r²SCAN predicts that Sn3La5 (211) [I4/mcm, no. 140] (La-terminated, with La beneath) has a vacuum work function of 2.7 eV.

r²SCAN gives Mo3W (101) [Immm, no. 71] (Mo-terminated, with W beneath) a vacuum work function of 3.9 eV.

r²SCAN gives the (100) surface of LaPd4Pt2 [I4/mmm] (ending in 2 Pd over LaPt2) a vacuum work function of 4.3 eV.

r2SCAN+rVV10 predicts that In3Se2 (101) [Fdd2, no. 43] (terminated by half a layer of In, with Se beneath) has a vacuum work function of 4.2 eV.

r2SCAN+rVV10 gives the (211) surface of La4SiAs2 [I-42d] (ending in half a plane of La over 2 La and 2 As) a vacuum work function of 2.3 eV.

r²SCAN gives MoBiO4 (010) [Cmcm, no. 63] (terminated by half a layer of O, with MoO beneath) a vacuum work function of 5.6 eV.

r²SCAN predicts that MoDyB4 (100) [Pbam, no. 55] (terminated by B (out of DyMoB), with B, DyMoB (out of DyMoB2) and B beneath) has a vacuum work function of 4.3 eV.

r²SCAN gives InNbHf2 (101) [P4/mmm, no. 123] (Hf-terminated, with In beneath) a vacuum work function of 3.6 eV.

r²SCAN gives L12 Pt3Sc (100) (ScPt-terminated, with 2 Pt beneath) a vacuum work function of 4.5 eV.

r²SCAN gives Heusler MnCo2Sb (100) [Fm-3m, no. 225] (terminated by half a layer of MnSb, with 2 Co beneath) a vacuum work function of 4.1 eV.

r²SCAN gives CuNi3Ca2Si2 (10-11) [P3m1, no. 156] (Ni-terminated, with Cu beneath) a vacuum work function of 3.6 eV.

r²SCAN predicts that ZnRh3W2 (100) [P4/mmm, no. 123] (W2Zn-terminated, with 3 Rh beneath) has a vacuum work function of 4.2 eV.

r2SCAN+rVV10 predicts that Ca8Sb5Te (101) [I-4, no. 82] (Sb-terminated, with Ca and Te beneath) has a vacuum work function of 4.3 eV.

r²SCAN gives Pd21Ge8 (100) [I41/a, no. 88] (Ge-terminated, with Pd beneath) a vacuum work function of 4.8 eV.

r²SCAN predicts that AuCuHf2 (001) [P4mm, no. 99] (Au-terminated, with Hf beneath) has a vacuum work function of 4.5 eV.

r²SCAN predicts that hexagonal MoP (0001) (P-terminated, with Mo beneath) has a vacuum work function of 5.7 eV.

r²SCAN gives hcp Tc (0001) (Tc-terminated, with Tc beneath) a vacuum work function of 4.7 eV. Experimentally, Tc (P63/mmc) has a work function of 4.58 eV (polycrystal).

r²SCAN predicts that the (311) surface of GaMo4Te4Se4 [F-43m] (ending in Mo over 2 Se and Mo) has a vacuum work function of 4.1 eV.

r²SCAN gives the (10-12) surface of YHf2N3 [P-3m1] (ending in YHf2N3 over YHf2N3) a vacuum work function of 1.8 eV.

r²SCAN predicts that Al2NiFe (110) [P4/mmm, no. 123] (FeNi-terminated, with 2 Al beneath) has a vacuum work function of 4.2 eV.

r²SCAN gives Zn7Ta6 (10-11) [R-3m, no. 166] (Ta-terminated, with Zn beneath) a vacuum work function of 4.2 eV.

r²SCAN gives Y4Si3 (100) [I-43d, no. 220] (terminated by half a layer of Y, with Si beneath) a vacuum work function of 2.9 eV.

r²SCAN gives PdSrSi3 (101) [I4mm, no. 107] (Sr-terminated, with Si beneath) a vacuum work function of 2.1 eV.

r²SCAN predicts that the (111) surface of PrAu2In [Fm-3m] (ending in In over Au) has a vacuum work function of 4.4 eV.

r2SCAN+rVV10 gives the (001) surface of AgMgSn2Te4 [P2/m] (ending in half a plane of MgSn over Te) a vacuum work function of 4.7 eV.

r²SCAN predicts that Al3PtV12 (010) [Pmmm, no. 47] (terminated by 2 V, with V4PtAl beneath) has a vacuum work function of 3.7 eV.

r²SCAN predicts that the (100) surface of CrCoP [Pnma] (ending in Cr over Co) has a vacuum work function of 3.8 eV.

r²SCAN gives Al3InAu2Ca2 (001) [Cm, no. 8] (terminated by half a layer of Al, with CaAu beneath) a vacuum work function of 3.6 eV.

r²SCAN predicts that FeMoWB2 (011) [Imm2, no. 44] (terminated by half a layer of Fe, with WB beneath) has a vacuum work function of 4.2 eV.

r2SCAN+rVV10 predicts that GeAsTe2 (111) [Pmmm, no. 47] (terminated by half a layer of AsTe, with GeTe beneath) has a vacuum work function of 4.6 eV.

r²SCAN gives In4PdCe (001) [Cmcm, no. 63] (terminated by half a layer of In, with In and CePdIn beneath) a vacuum work function of 4.1 eV.

r²SCAN gives Sc6Se2S3 (001) [C2/m, no. 12] (terminated by 2 Se, with 3 Sc beneath) a vacuum work function of 5.1 eV.